r2SCAN+rVV10 run on an In dangling bond (backed by two P and one O) near the interface of Al2O3 on In-terminated InP(001), 0.4 Å into the InP from interface 2, the lower cation-terminated (001) face of InP against Al2O3, total charge 0, reaction: In-H + H2O → In-OH + H2 (remark: one path at one site in one model; an end point may not be fully relaxed; not checked against measurements) finished: energy of the transition state with respect to a lone neutral passivated site and a free H2O molecule = 0.02 eV, ΔE of the final state (reference: passivated site alone at q = 0 and free H2O) = -1.21 eV